| Crystal | Case | Theory | Remark | ¹¹⁵In NMR quadrupolar coupling parameter C_Q [MHz] |
|---|---|---|---|---|
| a-InGaZnO4 (cooling rate 270 K/ps) | In atom (bonded to 6 O at 2.08 to 2.62 Å), no defects, quench #2 | HSE06 on r2SCAN geometries | such values missed their lab check, which had only other elements; a learned potential made the glass | -286 |